LDA run on Nb2WMoS6Se2, 2D sheet, both in-plane lattice constants changed by +0.75% finished: near-Fermi-level density of states (DOS, window half-width ≈ 0.2 eV) = 0.507 states/eV per atom
GGA-PBEsol run on tetragonal WMoC (I-4m2, #119) finished: near-Fermi-level density of states (DOS, window half-width ≈ 0.2 eV) = 0.411 states/eV per atom
r²SCAN run on tetragonal CdScGaC2 (P-4m2, #115) (remark: doubtful) finished: near-Fermi-level density of states (DOS, window half-width ≈ 0.2 eV) = 0.025 states/eV per atom
GGA-PBE run on cubic platinum (Fm-3m, #225) finished: near-Fermi-level density of states (DOS, window half-width ≈ 0.2 eV) = 1.891 states/eV per atom, mean magnitude of the group velocity on the Fermi surface = 4.009 10⁵ m/s, G_VRH = 62.55 GPa, Young's modulus E in the Hill approximation = 173.3 GPa, elastic stiffness constant C11 = 316.4 GPa, elastic stiffness constant C12 = 221.2 GPa [measured: shear modulus = 61 GPa (fcc), Young's modulus = 170 GPa (fcc), C11 = 346.7 GPa (cubic, single crystal), C12 = 250.7 GPa (fcc, 298 K)]
GGA-PBEsol run on orthorhombic Sn2SbTaO6 (Pmm2, #25) finished: near-Fermi-level density of states (DOS, window half-width ≈ 0.2 eV) = 0.230 states/eV per atom
GGA-PBEsol run on tetragonal Ti4Co5Ni (P4/mmm, #123) (remark: doubtful) finished: near-Fermi-level density of states (DOS, window half-width ≈ 0.2 eV) = 1.143 states/eV per atom, highest spin magnetic moment among all atomic sites = 0.957 μ_B
GGA-PBE run on orthorhombic TaNb3C4 (Cmmm, #65), ε_biax = +2% in the (001) plane, all other strains zero finished: near-Fermi-level density of states (DOS, window half-width ≈ 0.2 eV) = 0.369 states/eV per atom, strain energy = 19.69 meV atom⁻¹, avg. in-plane stress (+ = tension) = 13.50 GPa
rSCAN run on ScZnGe (P-62m) finished: near-Fermi-level density of states (DOS, window half-width ≈ 0.2 eV) = 0.758 states/eV per atom